We ran r2SCAN+rVV10 on layered hexagonal AlN alloyed with Mg and Ge (16.7% and 16.7% of the cation sublattice, respectively), flat layers imposed (stress-free, one quasi-random Al32Mg8Ge8N48 cell) and found that its mean Bader charge of Al is 2.52 e, its mean Bader charge of Mg is 1.71 e, its mean Bader charge of Ge is 2.13 e and its mean Bader charge of N is -2.32 e. We ran r2SCAN+rVV10 on rock salt AlN with In on 12.5% of the cation sites and Y on 12.5% of the cation sites (stress-free, one quasi-random Al36In6Y6N48 cell) and found that its mean Bader charge of Al is 2.52 e, its mean Bader charge of Y is 1.99 e, its mean Bader charge of In is 1.67 e and its mean Bader charge of N is -2.34 e. We ran r2SCAN+rVV10 on zincblende Al0.67Sc0.33N containing substitutional Ti (8.33 at.%, cation basis) and C (8.33 at.%, anion basis) (stress-free, one quasi-random Al28Sc16Ti4C4N44 cell) and found that its mean Bader charge of Al is 2.47 e, its mean Bader charge of Sc is 1.86 e, its mean Bader charge of Ti is 1.89 e, its mean Bader charge of N is -2.21 e and its mean Bader charge of C is -2.33 e. When Al,Ta co-doped antipolar orthorhombic Pbca Hf0.5Zr0.5O2 with 6.25% Al and 6.25% Ta on the cation sites (clamped to the polar phase's (001) plane at 0% biaxial strain, in its own lowest orientation, one quasi-random Hf14Zr14Al2Ta2O64 cell) is calculated with r2SCAN+rVV10, the mean Bader charge of Al is 2.60 e, the mean Bader charge of Hf is 2.73 e, the mean Bader charge of Zr is 2.69 e, the mean Bader charge of Ta is 3.04 e and the mean Bader charge of O is -1.36 e.